formula & symmetry & lab value & functional & calculated band gap [eV] \\
\hline
CsBaSb & Pnma & - & HSE06 hybrid DFT & 1.89 \\
YReB2 & Pnma & - & HSE06 hybrid DFT & 0.00 \\
Na2VHO2 & C2/m & - & r2SCAN+U & 1.12 \\
K2ThCl6 & C2/c & - & HSE06 hybrid DFT & 5.35 \\
MgGaSbSe & Pmn21 & - & HSE06 hybrid DFT & 1.60 \\
Ca3B7C13 & Pmm2 & - & DFT (PBEsol) & 0.00 \\
SrCaIn4Sb2As2 & P-3m1 & - & HSE06+D3 & 0.24 \\
NaPbZrVO6 & R3m & - & HSE06 hybrid DFT & 2.91 \\
IrGaSi6 & R-3 & - & HSE06 hybrid DFT & 0.93 \\
PdPt4S5 & P42/mmc & - & HSE06 hybrid DFT & 1.38 \\
Mg3HgTe4 & P-4m2 & - & HSE06 hybrid DFT & 2.08 \\
HgGaAlGeP4 & P21 & - & HSE06 hybrid DFT & 1.93 \\
Zr2TaNb6Pb & P4/mmm & - & DFT (PBEsol) & 0.00 \\
BeGa2ThN4 & P3121 & - & HSE06 hybrid DFT & 2.42 \\
Cd17Ge2Te17 & Pmm2 & - & r2SCAN+rVV10 & 0.58 \\
TlBaTiNbO6 & R3m & - & HSE06 hybrid DFT & 2.48 \\
Zn3As2 (zinc arsenide) & Cmcm & Zn3As2 (tetragonal): band gap 0.93 eV (300 K) & r2SCANh & 0.90 \\
SiTeS & P21/c & - & HSE06 hybrid DFT & 2.67 \\
BeH2 (beryllium hydride) & P42/mnm & - & DD-RSH-CAM & 4.95 \\
Li3YSb2 & P-3m1 & - & r2SCAN+rVV10 & 0.00 \\
CdInGaGeN4 & Pc & - & DD-r2SCANH with spin-orbit coupling & 2.11 \\
rock-salt silicon monotelluride & - & SiTe (amorphous): optical gap 1.24 eV (mobility edge to mobility edge transition, pump-probe reflectivity) & r2SCAN+rVV10 & 0.00 \\
Tl4Te2SeS & Pmc21 & - & HSE06 hybrid DFT & 0.46 \\
LiInS2 (lithium thioindate) & R-3m & LiInS2 (Pna21): band gap 3.57 eV (298 K) & r2SCAN meta-GGA & 2.14 \\